Calculated properties

[r²SCAN] Zr10NiSnSb4 (C2), neutral Sn antisite on the Zr site (SnZr) (6-fold site), periodic cell with 32 atoms: D(E) averaged from about 0.4 eV below to about 0.4 eV above E_F = 0.779 states/eV per atom
[r²SCAN+SOC] Zr2Ti3NbN6 (Pm), neutral Zr vacancy (VZr) (site 2 of 2), periodic cell with 24 atoms: D(E) averaged from about 0.4 eV below to about 0.4 eV above E_F = 0.352 states/eV per atom
[r²SCAN] Ta5Nb3W8 (Cmm2), Hf on the Ta site (HfTa) (site 5 of 5), 10% Hf-doped: D(E) averaged from about 0.4 eV below to about 0.4 eV above E_F = 0.774 states/eV per atom
[PBEsol] TiMo11 (C2/m), Hf substituting for Mo (site 4 of 5), 1 in 33: D(E) averaged from about 0.4 eV below to about 0.4 eV above E_F = 0.570 states/eV per atom
[r²SCAN] SnSi4Ge5 (R3m), Ga on the Si site (GaSi) (site 1 of 4), substitution level 1/16: D(E) averaged from about 0.4 eV below to about 0.4 eV above E_F = 0.085 states/eV per atom
[r²SCAN+D3(BJ)] TiSnTaSe6 (P3m1), Al on the Sn site (AlSn), substitution level 1/4: D(E) averaged from about 0.4 eV below to about 0.4 eV above E_F = 0.364 states/eV per atom
[HSE06] MnPd4Cu4 (I4/mmm): D(E) averaged from about 0.4 eV below to about 0.4 eV above E_F = 0.241 states/eV per atom, spin polarization around the Fermi energy = -7.21 %, highest spin magnetic moment among all atomic sites = 4.279 μ_B
[LDA] Zr2Ti4MoN7 (P-1): D(E) averaged from about 0.4 eV below to about 0.4 eV above E_F = 0.447 states/eV per atom
[HISS] Y2Pd9Te (P4/mmm): D(E) averaged from about 0.4 eV below to about 0.4 eV above E_F = 0.297 states/eV per atom
[vdW-DF-cx] Zr6IrTe2 (P31m), neutral Ir-on-Te antisite, 27-atom cell: D(E) averaged from about 0.4 eV below to about 0.4 eV above E_F = 0.862 states/eV per atom
[sX-LDA] Y2AuCuSi2 (P-6m2), neutral Au vacancy (VAu), periodic cell with 24 atoms: D(E) averaged from about 0.4 eV below to about 0.4 eV above E_F = 0.324 states/eV per atom
[r²SCAN] Mg2Fe3Sn (R-3m): D(E) averaged from about 0.4 eV below to about 0.4 eV above E_F = 0.700 states/eV per atom, spin polarization around the Fermi energy = -51.87 %, highest spin magnetic moment among all atomic sites = 2.588 μ_B